First-principles data

DFT-PBE predicts that RuCoSi4 [P4/mmm, no. 123] (at a pressure of 16 GPa) has a volume of 12.9 Å^3/atom.
PBE+D3(BJ) gives MoSTe [R3m, no. 160] a unit cell dimension a of 3.328 Å, a lattice constant c of 19.13 Å, a crystal density of 6.942 g cm⁻³ and a mean nearest-neighbor separation of 2.516 Å.
PET-MAD-S 1.6 (machine-learned potential) gives Ag3In3PbSb [Pm] a ΔE_f of 0.02 eV per atom.
rVV10 gives Ga2NBr [P3m1, no. 156] (fixed Ga2NI cell) a mean nearest-neighbor separation of 2.315 Å and a Br-site bond distance averaged over the first neighbor shell of 3.154 Å.
GFN1-xTB (tight binding) gives CSi4 [R-3m, no. 166] a volume of 17.5 Å^3/atom.
RPBE gives In2Ga2SeTe3 [Fmm2, no. 42] (biaxial ε_∥ = -3%, (100) plane) a strain energy per atom of 7.307 meV/atom and an average in-plane stress (σ_xx + σ_yy)/2 (tensile > 0) of -1.290 GPa.
r2SCANh predicts that Hf2ZrSiO8 [Amm2] has a calculated band gap of 4.96 eV.
DFT (r2SCAN) predicts that Al3PAs2 [I-4m2, no. 119] has a volume of 22.1 Å^3/atom.
DFT (r2SCAN) gives LiIrAl2 [Fm-3m, no. 225] (fixed LiIrGa2 cell) a lowest optical-branch frequency at the BZ center (negative for an imaginary mode) of 202.5 cm⁻¹.
CHGNet 0.3.0+D3(BJ) (machine-learned potential) gives cotunnite-type BaH2 (+1.2% strain applied along the [100] axis) a strain energy per atom of 0.200 meV/atom and a σ_uniaxial (tensile > 0) of 0.302 GPa.
rev-vdW-DF2 predicts that SnGeS2 [Cmc21] has a volume of 23.2 Å^3/atom.
DFT (r2SCAN) predicts that LiCuS [P63/mmc] has a m_h* (harmonic average over directions) of 0.357 m0.
DFT-PBE gives B1 HfN (remark: without LO-TO splitting) a maximum zone-center phonon frequency (no LO-TO splitting) of 479 cm⁻¹.
BLYP predicts that B2 MnPd [Pm-3m] (remark: not the ground state) has an electronic DOS in a window of about ±0.2 eV centered on the Fermi energy of 0.574 states/eV per atom, a spin polarization ratio near the Fermi energy of -54.92 % and a maximum site-projected spin moment of 3.914 Bohr magnetons. Measurements on MnPd (P4/mmm) find an ordered moment of 4.4 μB (for Mn, neutron diffraction).
DFT-PBEsol predicts that ScGaAl2N4 [P3m1, no. 156] (biaxial ε_∥ = +1.5%, (0001) plane) has a volume of 11.8 Å^3/atom.
DFT-PBEsol predicts that Fe3N4 [Fd-3m, no. 227] has a net magnetic moment μ of 0.41 μB/atom.